1. Ti$_{2}$LaKO$_{6}$ (Amm2): DFT (LDA) mean electron mass 0.89 m_e
2. Ga$_{2}$InP$_{3}$ (P3m1), +1.5% biaxial strain in (0001), no Poisson relaxation: GLLB-SC mean electron mass 0.11 m_e
3. TiSnPb$_{2}$S$_{6}$ (Amm2): DFT-PBE mean electron mass 1.13 m_e
4. Ga$_{2}$SeS (P-6m2), ε$_{biax}$ = -1.2% in the (0001) plane: rev-vdW-DF2 mean electron mass 0.17 m_e
5. Al3P2As (P3m1), +3.38% shear strain between [11-20] and [1-100]: PBE+D3 mean electron mass 0.33 m_e
6. Ga$_{4}$SeS$_{3}$, two-dimensional structure, uniaxial strain ε$_{yy}$ = +1.6%, y in-plane and ⊥ shortest lattice vector: DFT-PBEsol mean electron mass 0.19 m_e
7. AlGaIn2O6 (P-6m2, no. 187): WC mean electron mass 0.22 m_e
8. ScSbSe2Te (R3m), +2.25% uniaxial strain along [1-100]: PBE+D2 (remark: doubtful) mean electron mass 0.57 m_e
9. InBN2 (R3m): optB88-vdW mean electron mass 0.16 m_e
10. ZnCd$_{7}$S$_{8}$ (P3m1), ε$_{biax}$ = +1.6% in the (11-20) plane: DFT-PBEsol mean electron mass 0.12 m_e
11. Si2O3H2 (R-3), +2.4% uniaxial strain along [0001], other dimensions held: r2SCAN+D3(BJ) mean electron mass 1.45 m_e
12. ZnCdMg$_{2}$O$_{4}$ (R-3m): DFT-PBE mean electron mass 0.26 m_e